Within r²SCAN+rVV10, the Ru monomer on Cu(111) with a quarter of the first-layer atoms replaced by In (remark: functionals disagree on its spin; the added element's arrangement is assumed) is found to have a distance to the nearest Cu atom (at the easiest hop's saddle) of 2.29 Å, a height above the clean surface's outermost atom (at the easiest hop's saddle) of 1.18 Å, a Bader charge (at the easiest hop's saddle) of -0.12 e and a magnitude of its Hirshfeld spin moment (at the easiest hop's saddle) of 2.00 μB.